- 2H-MoTe2:P (P63/mmc, [P] = 2.6×10²⁰ cm⁻³, 1% of Te sites), bulk layered crystal, periodic array of neutral dopants, at the undoped r2SCAN+rVV10 lattice, no spin-orbit coupling: LAK on r2SCAN+rVV10 geometries (remark: not checked against measurements) energy of the conduction valley at K relative to the band edge in the undoped host 0.171 eV, doping-induced change in the K conduction-valley energy relative to the CBM -0.019 eV, undoped-host depth of the valence-band extremum at K below the valence-band edge 0.025 eV
- amorphous In-Zn oxide (In:Zn = 1:1), O atom (bonded to 2 In and 1 Zn at 1.94 to 2.21 Å), defect-free, quenched sample 6: r2SCAN with semicore states (remark: such values missed their lab check; a learned potential made the glass) ¹⁷O quadrupole coupling C_Q (eQV_zz/h) 4.20 MHz
- gaseous OsI2, name: osmium diiodide: G0W0@ωB97X-D3(BJ)//ωB97X-D3(BJ) (remark: not checked against measurements) ionization energy of occupied level 1, counted from the highest, degenerate levels grouped 8.7 eV, ionization energy of occupied level 2, counted from the highest, degenerate levels grouped 9.2 eV, ionization energy of occupied level 3, counted from the highest, degenerate levels grouped 9.9 eV, ionization energy of occupied level 4, counted from the highest, degenerate levels grouped 10.5 eV, ionization energy of occupied level 5, counted from the highest, degenerate levels grouped 10.7 eV, ionization energy of occupied level 6, counted from the highest, degenerate levels grouped 10.7 eV
- amorphous In-Zn oxide (In:Zn = 2:1), nearest metal to an H on metal at two interstitial H from a split H2 (charge 0): r2SCAN meta-GGA (remark: such values missed their lab check; a learned potential made the glass) ⁶⁷Zn nuclear quadrupole coupling constant C_Q (mean absolute value, 4 sites with Zn in that position) 18.1 MHz, minimum absolute nuclear quadrupole coupling constant C_Q of zinc-67 among 4 sites where that atom is zinc 14.9 MHz, maximum magnitude of the ⁶⁷Zn quadrupolar coupling constant C_Q over 4 sites where that atom is Zn 21.9 MHz, site-to-site variation in the absolute ⁶⁷Zn quadrupole coupling constant C_Q (1σ, 4 zinc sites) 3.5 MHz
- amorphous In-Zn oxide (In:Zn = 1:5), O atom (bonded to 4 Zn; 3.91 Å from the defect) at interstitial H (charge +1; as a hydroxyl; nearest metals Zn at 2.2 Å, Zn at 2.4 Å, Zn at 2.4 Å, Zn at 2.7 Å and In at 2.7 Å): r2SCAN meta-GGA (remark: not checked against measurements; a learned potential made the glass; includes a lasting rearrangement of the glass; without the cell's charged background, about 0.2 eV higher per unit of positive charge; with the core hole its sign may differ) initial-state ΔBE(O 1s) vs. the O mean in the defect-free film 0.23 eV, initial-state oxygen 1s core-electron binding energy minus that of the same atom without the defect 0.34 eV
- hexagonal AuSn in P63/mmc, NiAs-type structure, in shear on (10-10) along [-12-10], other stresses relaxed: RPBE shear stress (true) at 21% applied shear strain 1.81 GPa
- hydrogen interstitial defect in amorphous In-Sn-Zn oxide of metal composition In:Sn:Zn = 3:1:2, 145-atom sample no. 2: HSE06 (relaxed in HSE06) (remark: a learned potential made the glass; not checked against measurements; the RPA puts such levels lower in energy) position of the (+1/-1) defect level below the bottom of the conduction band (energetically most favourable site for each charge, hydride centres only at -1) -1.12 eV, trap depth below EC of the (+1/-1) level, with the energetically preferred site taken for each charge -0.69 eV
- PH3/α-quartz SiO2(0001) (9.7 F nm⁻²), coverage 0.70 per nm², intact: r2SCAN+rVV10 net charge of the adsorbed species by Bader partitioning 0.04 e, ΔE_vac on adsorption -0.19 eV